r2SCAN meta-GGA run on Rh in Fm-3m, cleavage through a sheet of Mn on Rh sites in the (111) plane, 4.0 Mn per nm² or 1 per 4 primitive cells of the plane, neutral cell, cut between atomic planes 2.19 Å apart (remark: r2SCAN probably overstates the clean faces' magnetism) finished: rigid separation energy (at a rigid opening of 0.25 Å) = 0.413 J/m², rigid separation energy (at a rigid opening of 0.45 Å) = 1.033 J/m², rigid separation energy (at a rigid opening of 0.65 Å) = 1.682 J/m², rigid separation energy (at a rigid opening of 0.9 Å) = 2.404 J/m², rigid separation energy (at a rigid opening of 1.4 Å) = 3.422 J/m², rigid separation energy (at a rigid opening of 2.2 Å) = 4.160 J/m²